DFT results

Task: estimate the r2SCAN+rVV10 result for La2MgPtO6 (space group P2_1/c, #14).
Answer: heat of formation -2.8 eV per atom

Task: estimate the r²SCAN result for Cs2Na10Pt13Cu10 (space group C2/m, #12).
Answer: heat of formation -0.2 eV per atom

Task: estimate the HSE result for zinc hydroxyfluoride (space group Pnma, #62).
Answer: heat of formation -1.7 eV per atom

Q: What does r2SCAN+U give for ludwigite-type Ni2FeO2(BO3)?
A: The heat of formation is -1.8 eV per atom.